With HSE06 on r²SCAN+rVV10 geometries, we obtain for a free-standing (100) film of 2 cation layers cut from rutile (P42/mnm) TiO2 (bare) (remark: not checked against measurements; the film left that phase as it relaxed, and what it became depends on the search; these methods wrongly put other TiO2 phases below rutile) a ΔE vs. bulk rutile (P42/mnm) of 584.1 meV per cation.